Calculated properties

* diamond cubic Si, Co at an interstitial site (Coᵢ), charge 0, spin 1/2, about D3d symmetry, nucleus: Si with 4 Si at 2.35 to 2.36 Å, 7.05 Å from the atom with the most spin, mean of 12 alike: DD-PBE0 on HSE06 geometries (remark: not HSE06's ground state; the isotropic part lacks core polarization) isotropic HFCC of ²⁹Si 0.78 MHz, axial component b of the ²⁹Si hyperfine tensor (A∥ = a + 2b) -0.14 MHz
* Pd interstitial in a-W₅₀Si₂₀N₃₀, relaxed from the largest voids, mean over sites: PBEsol on r2SCAN geometries (remark: not checked against measurements; a learned potential made the glass) E_sol vs. bulk Pd -0.20 eV